Calculated properties

At the RPBE level, Mg3PSb (P3m1) shows a hole effective mass m$_h$* harmonically averaged over directions of 0.234 m₀.
According to RPBE, Pb2HfSnO6 (P4/mmm) has a hole effective mass m$_h$* harmonically averaged over directions of 1.758 m₀.
At the GLLB-SC level, Si$_2$GeO$_6$ (C222) ((001) in-plane biaxial strain of -2%) (remark: doubtful) shows a hole effective mass m$_h$* harmonically averaged over directions of 2.573 m₀.
At the PBE level, PbHfSr$_2$O$_6$ (P4/m) shows a hole effective mass m$_h$* harmonically averaged over directions of 1.221 m₀.
According to PBEsol, ScY$_2$BN$_4$ (Cm) has a hole effective mass m$_h$* harmonically averaged over directions of 1.694 m₀, a modulus of rigidity (Hill average) of 22.07 GPa, a VRH Young's modulus of 60.83 GPa, a Poisson's ratio (Hill) of 0.379 and a v$_L$ (polycrystal) of 5.385 km/s.
At the PBE level, LiHTe (Pmc2$_1$) shows a hole effective mass m$_h$* harmonically averaged over directions of 0.625 m₀.
According to AM05, Zr$_3$HfO$_8$ (P$\bar{4}$m2) ((001) in-plane biaxial strain of -4.5%) (remark: doubtful) has a hole effective mass m$_h$* harmonically averaged over directions of 1.157 m₀.
According to revPBE, SnZr$_2$Pb$_3$O$_9$ (P4/mmm) (pressure: 4 GPa) has a hole effective mass m$_h$* harmonically averaged over directions of 1.696 m₀.
According to mBJ, GeSc$_2$Se$_2$Te$_2$ (I$\bar{4}$m2) ((001) in-plane biaxial strain of -1%) has a hole effective mass m$_h$* harmonically averaged over directions of 0.207 m₀.
At the WC level, YLuO$_3$ (P3m1) (constrained to the LaYO$_3$ lattice) shows a hole effective mass m$_h$* harmonically averaged over directions of 0.898 m₀.
At the r2SCAN+rVV10 level, GeSi$_7$C$_8$ (P3m1) (+2% axial strain along [0001] at fixed cross-section) shows a hole effective mass m$_h$* harmonically averaged over directions of 0.573 m₀, a strain energy E$_s$ of 7.103 meV per atom and a σ (uniaxial, tension positive) of 10.79 GPa.
At the PBE level, AlInSc$_3$N$_5$ (Cm) ((100) in-plane biaxial strain of +3.6%) shows a hole effective mass m$_h$* harmonically averaged over directions of 0.546 m₀, a strain energy E$_s$ of 33.12 meV per atom and a mean biaxial stress (tension positive) of 11.97 GPa.
According to PBE, Al$_3$In$_2$As$_5$ (C2) ((001) in-plane biaxial strain of -1%) has a hole effective mass m$_h$* harmonically averaged over directions of 0.149 m₀, a strain energy E$_s$ of 1.763 meV per atom and a mean biaxial stress (tension positive) of -1.108 GPa.
According to WC, Ti$_2$SrBaO$_6$ (Cm) (strained +1.5% in shear between [100] and [010]) (remark: doubtful) has a hole effective mass m$_h$* harmonically averaged over directions of 1.181 m₀.
At the PBE+D4 level, monoclinic NaOH (remark: doubtful) shows a hole effective mass m$_h$* harmonically averaged over directions of 1.357 m₀.
At the PBE level, NaAgPdH4 (P42/mmc) shows a hole effective mass m$_h$* harmonically averaged over directions of 1.314 m₀, a maximum zone-centre phonon frequency ω$_{max}$ of the modelled cell of 1804 1/cm and a total energy with respect to the I$\bar{4}$m2-ordered phase of 3.419 meV per atom.
According to WC, MoWTe$_4$ (P$\bar{6}$m2) ((0001) in-plane biaxial strain of +4.5%) (remark: doubtful: the gap is so narrow that the bands may be inverted) has a hole effective mass m$_h$* harmonically averaged over directions of 0.976 m₀.
According to PBE+D4, CuPO$_2$H$_2$ (C2/m) has a hole effective mass m$_h$* harmonically averaged over directions of 3.826 m₀.
At the PBE level, In3ScO6 (R3) (remark: doubtful) shows a hole effective mass m$_h$* harmonically averaged over directions of 2.005 m₀.
According to rev-vdW-DF2, CdZnTe2 (P3m1) (-3% uniaxial strain along [11-20], other dimensions held) has a hole effective mass m$_h$* harmonically averaged over directions of 0.150 m₀, a strain energy E$_s$ of 5.638 meV per atom and a σ (uniaxial, tension positive) of -1.914 GPa.
According to PBE, Ge3SiO8 (C2) (+3% uniaxial strain along [100]) has a hole effective mass m$_h$* harmonically averaged over directions of 3.008 m₀, a strain energy E$_s$ of 1.633 meV per atom and a σ (uniaxial, tension positive) of 1.244 GPa.
According to PBEsol, GaB2N2P (P3m1) (at 15 GPa) has a hole effective mass m$_h$* harmonically averaged over directions of 0.368 m₀.
According to PBE, Cd$_3$Mg$_2$SeTe$_4$ (Cm) (constrained to the Mg$_2$Zn$_3$SeTe$_4$ lattice) has a hole effective mass m$_h$* harmonically averaged over directions of 0.288 m₀.
At the LDA level, Ge$_3$Si$_3$N$_8$ (Pm) shows a hole effective mass m$_h$* harmonically averaged over directions of 1.229 m₀.
At the PBEsol level, AlScYN$_3$ (C2/m) (remark: doubtful: the gap is so narrow that the bands may be inverted) shows a hole effective mass m$_h$* harmonically averaged over directions of 0.403 m₀.
According to PBE, a freestanding sheet of Sn$_2$TiS$_6$ (biaxially strained in plane by +2.25%) has a hole effective mass m$_h$* harmonically averaged over directions of 0.362 m₀, a strain energy E$_s$ of 9.268 meV per atom and an average in-plane stress (tensile positive) of 1.709 N/m.
According to PBEsol, Y2HfTiO7 (Cm) (-1% biaxial strain in the (010) plane) has a hole effective mass m$_h$* harmonically averaged over directions of 1.482 m₀.
According to PBE, Sn$_2$KCl$_5$ (I4/mcm) (pressure: 4 GPa) has a hole effective mass m$_h$* harmonically averaged over directions of 1.074 m₀.
At the r2SCAN level, SnCoNa$_2$O$_4$ (C2/m) ((001) in-plane biaxial strain of +2%) (remark: doubtful) shows a hole effective mass m$_h$* harmonically averaged over directions of 7.879 m₀.
According to optB88-vdW, SnSiO$_4$ (C222$_1$) (remark: doubtful: it relaxed to a cell whose proportions differ from the given one's by over 8%) has a hole effective mass m$_h$* harmonically averaged over directions of 4.913 m₀.
According to PBE, AgNa$_2$TlO$_2$ (I4mm) has a hole effective mass m$_h$* harmonically averaged over directions of 1.128 m₀.
At the SCAN level, In$_2$Si$_2$O$_7$ (C2/m) (remark: doubtful) shows a hole effective mass m$_h$* harmonically averaged over directions of 2.238 m₀.